Simulation summary

Task: estimate the r2SCAN+rVV10 result for polar orthorhombic (Pca21) ZrO2 with Y on 12.5% of the cation sites and compensating vacancies on 3.12% of the O sites ((001) film at 0% biaxial strain, one quasi-random Zr28Y4O62 cell, uniform polarization reversal through the tetragonal structure) (remark: not checked against measurements; a more distorted form of the stress-free polar phase is lower; the tetragonal structure is distorted; the reversed state isn't stable).
Answer: barrier to reach the tetragonal phase 8.1 meV per formula unit